Computed values

| formula | case | theory | remark | ground-state QTAIM charge of Pt [e] | Bader charge of Pt with the core hole (hole charge included) [e] | full span of initial-state Pt 4f7/2 XPS shifts within the set of like atoms (highest − lowest) [eV] |
|---|---|---|---|---|---|---|
| adsorbate-free Pt (111) facet | surface Pt atom (bonded to 9 Pt, and to Cl of the adsorbate; level with the adsorbate-free surface's top heavy atom; one of 4 alike) beside the adsorbed product of the step BCl3 → BCl2* + Cl*, θ = 0.94 nm⁻² | r2SCAN on r2SCAN+rVV10 geometries | the program warned about the relaxation's electronic state; the product may have lower forms | 0.04 | 0.09 | 0.12 |